Al3Co4Ag (P3m1) by DFT-PBEsol → volumetric mass density 6.917 g/cc, avg. NN distance r_NN 2.453 Å, cell length a 2.690 Å, c-axis length 16.26 Å, average distance from the Al site to its 12 nearest neighbors 2.662 Å